When SiClI2* dissociation to SiI2* + Cl* on Si-terminated PtSi(011) (cell axes ordered b < a < c) is calculated with harmonic transition-state theory on rev-vdW-DF2 (remark: this method missed its lab check on barriers; an earlier saddle may be higher; further bonds break past the saddle), the base-10 logarithm of the per-site reverse rate constant in s⁻¹ at 300 °C and unit coverages is 11.1. We ran harmonic transition-state theory on r2SCAN+rVV10//rev-vdW-DF2 on the reaction SiH3SiH2* → SiH3* + SiH2* on Si/Ti-terminated C54-TiSi2(131) (axes a < b < c) (remark: the same calculation in rev-vdW-DF2 missed its lab check on barriers) and found that its base-10 logarithm of the per-site reverse rate constant in s⁻¹ at 300 °C and unit coverages is 4.4. When the bond scission of adsorbed SiClOH that gives OH* and SiCl* on Si-terminated WSi2(112) with the tetragonal crystal structure is calculated with harmonic transition-state theory on rev-vdW-DF2 (remark: this method missed its lab check on barriers; a lower minimum than the products' lies just after the saddle), the base-10 logarithm of the per-site reverse rate constant in s⁻¹ at 300 °C and unit coverages is 7.4. We ran harmonic transition-state theory on optB88-vdW//rev-vdW-DF2 on the reaction Al(CH3CH(CH2)CH3)2* + RhCl(CO)2* → Al(CH3CH(CH2)CH3)2Cl* + Rh(CO)2* on Al/Rh-terminated RhAl(110) (remark: the same calculation in rev-vdW-DF2 missed its lab check on barriers; an adsorbate has partly split) and found that its base-10 logarithm of the per-site reverse rate constant in s⁻¹ at 300 °C and unit coverages is 2.8. We ran harmonic transition-state theory on rev-vdW-DF2 on the loss of one H atom from adsorbed CoH(PF3)2 to the Co(0001) surface, leaving Co(PF3)2* and H* (remark: this method missed its lab check on barriers; a bond is so stretched that an adsorbate may be little more than its pieces; a ligand is bound by another atom than usual) and found that its base-10 logarithm of the per-site reverse rate constant in s⁻¹ at 300 °C and unit coverages is 7.2. When the reaction AlHI2* → AlI2* + H* on Al/Co-terminated CoAl(110) is calculated with harmonic transition-state theory on r2SCAN+rVV10//rev-vdW-DF2 (remark: the same calculation in rev-vdW-DF2 missed its lab check on barriers; a bond is so stretched that an adsorbate may be little more than its pieces; only an estimate, as no saddle converged; the slab's lower magnetic state isn't used), the base-10 logarithm of the per-site reverse rate constant in s⁻¹ at 300 °C and unit coverages is 4.0. When the loss of one H atom from adsorbed AlHBr to the Mo(110) surface, leaving AlBr* and H* is calculated with harmonic transition-state theory on rev-vdW-DF2 (remark: this method missed its lab check on barriers), the base-10 logarithm of the per-site reverse rate constant in s⁻¹ at 300 °C and unit coverages is 10.4. When the reaction CHCHCHCHC* → CHCHCHC* + CH* on Ru/Si-terminated CsCl-type RuSi(110) is calculated with harmonic transition-state theory on optB88-vdW//rev-vdW-DF2 (remark: the same calculation in rev-vdW-DF2 missed its lab check on barriers; a lower minimum than the products' lies just after the saddle), the base-10 logarithm of the per-site reverse rate constant in s⁻¹ at 300 °C and unit coverages is 9.2. We ran harmonic transition-state theory on optB88-vdW//rev-vdW-DF2 on BBB* → B2* + B* on Al/Ni-terminated NiAl(110) (remark: the same calculation in rev-vdW-DF2 missed its lab check on barriers; the surface itself rearranges; the saddle has no imaginary mode on a rigid slab) and found that its base-10 logarithm of the per-site reverse rate constant in s⁻¹ at 300 °C and unit coverages is 3.8. We ran harmonic transition-state theory on RPBE//rev-vdW-DF2 on the reaction Ru(CH2C(CH)CH2)(CO)3* → Ru(CO)3* + CH2C(CH)CH2* on Ru(0001) (remark: only an estimate, as no saddle converged) and found that its base-10 logarithm of the per-site reverse rate constant in s⁻¹ at 300 °C and unit coverages is 10.6. We ran harmonic transition-state theory on RPBE//rev-vdW-DF2 on the surface reaction CH3CH(CH2)NC(CH2)NC(CH3)CH3_ads → CH3CH(CH2)NC(CH2)N_ads + CH3CCH3_ads at the Ni/Si-terminated (111) surface of NiSi and found that its base-10 logarithm of the per-site reverse rate constant in s⁻¹ at 300 °C and unit coverages is 6.1. When the reaction TiF4* + AlCl2* → AlCl2F* + TiF3* on Al-terminated γ-TiAl(110) is calculated with harmonic transition-state theory on RPBE//rev-vdW-DF2 (remark: may include the slab's own magnetism), the base-10 logarithm of the per-site reverse rate constant in s⁻¹ at 300 °C and unit coverages is 11.2. When the loss of one H atom from adsorbed AlH2 to the Pt(111) surface, leaving AlH* and H* is calculated with harmonic transition-state theory on rev-vdW-DF2 (remark: this method missed its lab check on barriers), the base-10 logarithm of the per-site reverse rate constant in s⁻¹ at 300 °C and unit coverages is 8.5. We ran harmonic transition-state theory on r2SCAN+rVV10//rev-vdW-DF2 on SiI(ads) + H(ads) → HI(ads) + Si(ads) on Si-terminated tetragonal MoSi2(112) (remark: the same calculation in rev-vdW-DF2 missed its lab check on barriers; only an estimate, as no saddle converged) and found that its base-10 logarithm of the per-site reverse rate constant in s⁻¹ at 300 °C and unit coverages is 11.9. We ran harmonic transition-state theory on optB88-vdW//rev-vdW-DF2 on Mo(NH3)Br2* → MoBr2* + NH3* on the Mo/N-terminated β-Mo2N(001) surface (remark: the same calculation in rev-vdW-DF2 missed its lab check on barriers; the program warned about an electronic state) and found that its base-10 logarithm of the per-site reverse rate constant in s⁻¹ at 300 °C and unit coverages is 4.8. We ran harmonic transition-state theory on RPBE//rev-vdW-DF2 on the elementary step CO2* → CO* + O* on O-covered Rh(211) with 15.0 preadsorbed O atoms per nm² (supercell area of 1.07 nm²) (remark: an adsorbed state may be short-lived; the barrier may be too high, as the path starts above the reactants' lowest state; the layer rearranges into a higher form than its reference, and a lower one may exist; the search may have missed a lower arrangement of the layer) and found that its base-10 logarithm of the per-site reverse rate constant in s⁻¹ at 300 °C and unit coverages is 7.5. We ran harmonic transition-state theory on RPBE//rev-vdW-DF2 on the elementary step HF(ads) + O(ads) → OH(ads) + F(ads) on Ir(111) (remark: a lower minimum than the products' lies just after the saddle) and found that its base-10 logarithm of the per-site reverse rate constant in s⁻¹ at 300 °C and unit coverages is 12.9. When the reaction CpH* → (Cp)* + H* on Al-terminated Al3Ti(110) is calculated with harmonic transition-state theory on optB88-vdW//rev-vdW-DF2 (remark: the same calculation in rev-vdW-DF2 missed its lab check on barriers; a lower minimum than the products' lies just after the saddle), the base-10 logarithm of the per-site reverse rate constant in s⁻¹ at 300 °C and unit coverages is 5.5. When the reaction Al(C2H5)2(hfac)* → Al(C2H5)2* + hfac* on Al-terminated θ-CuAl2(001) (hfac: hexafluoroacetylacetonate) is calculated with harmonic transition-state theory on r2SCAN+rVV10//rev-vdW-DF2 (remark: the same calculation in rev-vdW-DF2 missed its lab check on barriers; the surface itself rearranges; the barrier may be too low, as DFT didn't follow the whole path; DFT didn't follow the whole path), the base-10 logarithm of the per-site reverse rate constant in s⁻¹ at 300 °C and unit coverages is 4.3. When the surface reaction Hf(NH)Cl3_ads → HfCl3_ads + NH_ads at the Hf/N-terminated (100) surface of HfN is calculated with harmonic transition-state theory on optB88-vdW//rev-vdW-DF2 (remark: the same calculation in rev-vdW-DF2 missed its lab check on barriers; the program warned about an electronic state; only an estimate, as no saddle converged), the base-10 logarithm of the per-site reverse rate constant in s⁻¹ at 300 °C and unit coverages is 9.9. When the cleavage of adsorbed SiClN(C(CH3)(NCH3))(CH3) into surface-bound N,N'-dimethylacetamidinate and SiCl on the silicon-terminated (011) face of MnP-type RhSi (axes chosen so that b < a < c) (Me-amd: N,N'-dimethylacetamidinate) is calculated with harmonic transition-state theory on r2SCAN+rVV10//rev-vdW-DF2 (remark: the same calculation in rev-vdW-DF2 missed its lab check on barriers; a lower minimum than the products' lies just after the saddle), the base-10 logarithm of the per-site reverse rate constant in s⁻¹ at 300 °C and unit coverages is 10.3. We ran harmonic transition-state theory on RPBE//rev-vdW-DF2 on SiH3I* → SiH2I* + H* on the Si-terminated CoSi2(111) surface (remark: the saddle is mainly another motion than the bond's breaking) and found that its base-10 logarithm of the per-site reverse rate constant in s⁻¹ at 300 °C and unit coverages is 2.3 and its log10 of the reactive sticking probability at 300 °C is -7.9. When the reaction Ni(tmeda)* + O* → Ni(CH3N(CH3)CH2CHN(CH3)CH3)* + OH* on Ni(111) (tmeda: tetramethylethylenediamine) is calculated with harmonic transition-state theory on optB88-vdW//rev-vdW-DF2 (remark: the same calculation in rev-vdW-DF2 missed its lab check on barriers), the base-10 logarithm of the per-site reverse rate constant in s⁻¹ at 300 °C and unit coverages is 3.2. When the surface reaction AlH(CH3)2* + RuCl4* ⟶ AlH(CH3)2Cl* + RuCl3* on the Al-terminated RuAl(100) slab is calculated with harmonic transition-state theory on RPBE//rev-vdW-DF2 (remark: a bond is so stretched that an adsorbate may be little more than its pieces), the base-10 logarithm of the per-site reverse rate constant in s⁻¹ at 300 °C and unit coverages is 2.8.